* orthorhombic Mn3FeAs2 (Ibam): r²SCAN electrons per atom (filled shells, As 4p) 4.2, band centre from the Fermi level (filled shells, As 4p) -4.41 eV
* CdMnI4 (C2/m): r²SCAN+U+rVV10 shifted to the HSE06 gap onset of direct absorption at 1 per μm 3.51 eV, computed onset above band gap 0.61 eV, onset of direct absorption at 10 per μm 4.12 eV, direct absorption at 589 nm 0.00 per μm, efficiency of an ideal solar cell 0.5 μm thick by direct absorption 1.4 %
* hexagonal Mg3Pt2AuGa3 (P-62m): r²SCAN colour CIELAB (L*) 90, colour CIELAB (a*) -4, colour CIELAB (b*) 8, colour CIELAB (C*) 9
* CsIrV2O8 (P-3): r²SCAN energy of formation -1.99 eV/atom
* Ag3UCl8 (C222): r²SCAN+U electrons per atom (filled shells, Ag 4d) 9.9, band centre from the valence band top (filled shells, Ag 4d) -1.96 eV, electrons per atom (filled shells, U 6d) 2.4, electrons per atom (filled shells, U 5f) 2.6, band centre from the valence band top (filled shells, U 5f) -1.72 eV, electrons per atom (filled shells, Cl 3p) 5.3
* trigonal AgCoScF6 (P-31c): r²SCAN+U nearest neighbours (Sc–F) 2.03 Å, nearest neighbours (Co–F) 2.05 Å, nearest neighbours (Ag–F) 2.46 Å
* orthorhombic Dy3BiO7 (Cmcm): r²SCAN nearest neighbours (Bi–O) 2.07 Å, nearest neighbours (Dy–O) 2.22 Å
* FeSeBr7 (Pc): r²SCAN+U+rVV10 hole mass (along b) 7.6 m_e, hole mass (at 20° from the normal to the bc plane) 8.8 m_e, hole mass (at 20° from c) 14 m_e
* hexagonal BaZn2In9 (P6/mmm): r²SCAN nearest neighbours (Zn–In) 2.66 Å, nearest neighbours (Ba–In) 3.90 Å
* monoclinic La4GeBi (C2/c): r²SCAN volume 32.7 Å³/atom
* Lu2Ge2O7 (C2/m): r²SCAN shifted to the HSE06 gap onset of direct absorption at 1 per μm 5.82 eV, computed onset above band gap 0.07 eV, onset of direct absorption at 10 per μm 6.82 eV, direct absorption at 589 nm 0.00 per μm, efficiency of an ideal solar cell 0.5 μm thick by direct absorption 0.0 %
* cubic La12Ni6Al (Im-3): r²SCAN volume 27.8 Å³/atom